## ScBiSb2Se6, sheet
r²SCAN+rVV10 results
remark: doubtful
electron affinity χ: 4.45 eV

## Y2C (yttrium hypocarbide), film, in (001) orientation,, thickness ≈ 8 Å
GGA-PBEsol results
E_vac − EF: 2.84 eV

## tetragonal BaAl2Ge2 (space group I4/mmm, tetragonal)
GGA-PBEsol results
density of states within about 0.4 eV of the Fermi energy: 0.248 states/eV per atom

## monoclinic YFeF6 (space group C2/m, monoclinic), (100) surface, t_film = 5.2 Å
GGA-PBEsol results
electron affinity χ: 6.89 eV

## Au3Ag2In3 (space group C2/m), Mg substituting for In (next to 4 Ag and 6 Au), 1 in 9
GGA-PBEsol results
substitution energy E_sub: -0.83 eV

## Sr2Ag2Ge (space group C2/c), (010) surface, 6.0 Å film
r²SCAN results
theoretical band gap: 0.00 eV

## Rb2SrCaAs2 (space group P-4m2), neutral Ca vacancy, 24-atom cell
GGA-PBEsol results
cell spin magnetic moment: 1.994 Bohr magnetons
largest atomic spin magnetic moment: 0.136 Bohr magnetons

## monoclinic CuAsO2 (space group C2, monoclinic)
MACE-MPA-0 (machine-learned potential) results
G_VRH: 20.74 GPa
Hill Young's modulus EH: 55.68 GPa
Voigt-Reuss-Hill Poisson ratio ν_VRH: 0.342
polycrystalline longitudinal sound velocity: 4.426 km s⁻¹
transverse elastic wave velocity in the polycrystal: 2.168 km s⁻¹
Debye temperature derived from elastic moduli: 287.5 K

## ThCr2Si2-type SrRh2As2, (100) surface, t_film = 8.1 Å
GGA-PBEsol results
E_vac − EF: 3.97 eV

## cubic Na3GaH6 (space group Fm-3m, cubic)
SG4 results
V/N: 11.6 Å^3/atom

## monoclinic Y4CoAg (space group C2/c, monoclinic), (100) surface, t_film = 4.1 Å
PBEsol+DMFT results
largest screened d-shell local moment in the paramagnetic phase: 0.149 Bohr magnetons
largest equal-time local magnetic moment of any d shell: 1.385 Bohr magnetons
quasiparticle mass renormalization: 1.056

## monoclinic Pb3CdSnTe5 (space group Cm, monoclinic), (010) surface, t_film = 9.0 Å
HSE results
IP: 5.10 eV